With scalar-relativistic r²SCAN, we obtain for an isolated pair of neutral Re and Ir atoms (lowest electronic state found) an energy spacing of the two most stable electronic configurations identified at an interatomic distance of 1 Å of 0.13 eV, an energy spacing of the two most stable electronic configurations identified at an interatomic distance of 1.1 Å of 0.24 eV, an energy spacing of the two most stable electronic configurations identified at an interatomic distance of 1.2 Å of 0.44 eV, an energy spacing of the two most stable electronic configurations identified at an interatomic distance of 1.3 Å of 0.01 eV, an energy spacing of the two most stable electronic configurations identified at an interatomic distance of 1.4 Å of 0.07 eV and an energy spacing of the two most stable electronic configurations identified at an interatomic distance of 1.5 Å of 0.05 eV.

With scalar-relativistic r²SCAN, we obtain for an isolated pair of neutral Lu and Ta atoms (lowest electronic state found) an energy spacing of the two most stable electronic configurations identified at an interatomic distance of 2 Å of 0.42 eV and an energy spacing of the two most stable electronic configurations identified at an interatomic distance of 2.2 Å of 0.11 eV.